DFT results

CuSnO2 (P4mm) by r²SCAN+rVV10 (remark: doubtful: it relaxed to a cell whose proportions differ from the given one's by over 8%) => density of states within about 0.2 eV of the Fermi level 0.273 states/eV per atom, mean Fermi velocity 4.621 10⁵ m/s
CaCu3Zn2 (Cmmm), -1.5% [100] uniaxial strain by PBEsol (remark: doubtful: the k-mesh, or the interpolation on it, may be too coarse) => density of states within about 0.2 eV of the Fermi level 0.458 states/eV per atom
C5Nb2Ta3 (Cm) by PBE => density of states within about 0.2 eV of the Fermi level 0.811 states/eV per atom
GaLi2Pb (P4/mmm) by PBE+D3 (remark: doubtful: the k-mesh, or the interpolation on it, may be too coarse) => density of states within about 0.2 eV of the Fermi level 0.291 states/eV per atom, mean Fermi velocity 9.610 10⁵ m/s
Ge3Pt4Si (Pm), (100) plane strained biaxially by -0.5% by r2SCAN => density of states within about 0.2 eV of the Fermi level 0.219 states/eV per atom
Ir2Pd4Ge2Si (Pm) by PBE => density of states within about 0.2 eV of the Fermi level 0.413 states/eV per atom
Ga2STe (R-3m), (10-10) plane strained biaxially by +0.5% by r2SCAN => density of states within about 0.2 eV of the Fermi level 0.428 states/eV per atom, mean Fermi velocity 8.333 10⁵ m/s, energy relative to the unstrained cell 0.352 meV/atom, mean in-plane stress, positive in tension 0.473 GPa
Ba3SrBi2 (Immm), -1.5% biaxial strain in the (010) plane by LDA => density of states within about 0.2 eV of the Fermi level 0.401 states/eV per atom
FeB-type SiTi (Pnma), (010) plane strained biaxially by +1.5% by PBEsol => density of states within about 0.2 eV of the Fermi level 0.337 states/eV per atom, energy relative to the unstrained cell 5.611 meV/atom, mean in-plane stress, positive in tension 4.086 GPa
HfN4Nb2Zr (P2/m), (001) plane strained biaxially by +0.8% by PBEsol => density of states within about 0.2 eV of the Fermi level 0.350 states/eV per atom, energy relative to the unstrained cell 1.850 meV/atom, mean in-plane stress, positive in tension 3.690 GPa
GeHg2O5Sn (P3m1), 4.5 GPa by r²SCAN+rVV10 => density of states within about 0.2 eV of the Fermi level 0.157 states/eV per atom
B2CoFe (P2_1/m), +1.5% [010] uniaxial strain by PBE => density of states within about 0.2 eV of the Fermi level 0.656 states/eV per atom, spin polarisation near the Fermi level -68.64 %, largest spin moment on one atom 1.072 μB, energy relative to the unstrained cell 1.501 meV/atom, uniaxial stress, positive in tension 4.096 GPa
MoN2W (P6_3/mmc) by AM05 => density of states within about 0.2 eV of the Fermi level 0.342 states/eV per atom
TiMoN2 (P-6m2) by optB88-vdW => density of states within about 0.2 eV of the Fermi level 0.342 states/eV per atom, mean Fermi velocity 2.067 10⁵ m/s
KTiSe2 (R3m) by rSCAN => density of states within about 0.2 eV of the Fermi level 0.325 states/eV per atom, mean Fermi velocity 2.087 10⁵ m/s, spin polarisation near the Fermi level 97.93 %, largest spin moment on one atom 0.758 μB
HfN2Nb (P-6m2) by PBEsol => density of states within about 0.2 eV of the Fermi level 0.337 states/eV per atom
LaMgTl (P-62m), -0.8% [11-20] uniaxial strain by PBEsol (remark: doubtful) => density of states within about 0.2 eV of the Fermi level 0.260 states/eV per atom
Hf3N4Ta (R-3m) by rVV10 => density of states within about 0.2 eV of the Fermi level 0.349 states/eV per atom
Cu2HP (P-6m2), 6 GPa by PBEsol+SOC => density of states within about 0.2 eV of the Fermi level 0.342 states/eV per atom, mean Fermi velocity 6.703 10⁵ m/s
MoReS4 (R3m), 3 GPa by r²SCAN+D3(BJ) => density of states within about 0.2 eV of the Fermi level 0.649 states/eV per atom
O6Pb2TaZr (P4/mmm) by PW91 => density of states within about 0.2 eV of the Fermi level 0.330 states/eV per atom
HfO6RuSn2 (P4/mmm) by PBEsol => density of states within about 0.2 eV of the Fermi level 0.386 states/eV per atom, spin polarisation near the Fermi level 6.86 %, largest spin moment on one atom 0.709 μB
Co2PdPtSi2 (P-4m2), +1.5% [001] uniaxial strain by r2SCAN => density of states within about 0.2 eV of the Fermi level 0.486 states/eV per atom
GeNiPd (P3m1) by PBE => density of states within about 0.2 eV of the Fermi level 0.526 states/eV per atom, Drude plasma energy (mean over directions) 5.141 eV, Drude plasma energy (in the basal plane) 5.407 eV, Drude plasma energy (along c) 4.563 eV, resistivity times mean free path, ρλ (mean over directions) 10.25 10⁻¹⁶ Ω m², resistivity times mean free path, ρλ (in the basal plane) 9.682 10⁻¹⁶ Ω m²
HY, two-dimensional crystal by WC => density of states within about 0.2 eV of the Fermi level 0.938 states/eV per atom
ZnAl (Fd-3m), on the lattice of LiAl by PBE => density of states within about 0.2 eV of the Fermi level 0.348 states/eV per atom, mean Fermi velocity 13.40 10⁵ m/s
AlSb3Sc2 (P-6m2) by PBEsol => density of states within about 0.2 eV of the Fermi level 0.320 states/eV per atom
C4Hf5Ta (P3m1), at the lattice parameters of Ti5TaC4 by PBE => density of states within about 0.2 eV of the Fermi level 0.388 states/eV per atom
fcc Mg by revPBE => density of states within about 0.2 eV of the Fermi level 0.471 states/eV per atom
TaTi3Si4 (Pm) by PBE => density of states within about 0.2 eV of the Fermi level 0.481 states/eV per atom
GeNi2Si (Pmc2_1), (010) plane strained biaxially by +1% by PBE => density of states within about 0.2 eV of the Fermi level 0.270 states/eV per atom, energy relative to the unstrained cell 2.008 meV/atom, mean in-plane stress, positive in tension 2.519 GPa
Co3NiSiPb (P3m1), -0.5% uniaxial strain along [0001] by r²SCAN+rVV10 => density of states within about 0.2 eV of the Fermi level 0.686 states/eV per atom, spin polarisation near the Fermi level -54.38 %, largest spin moment on one atom 1.364 μB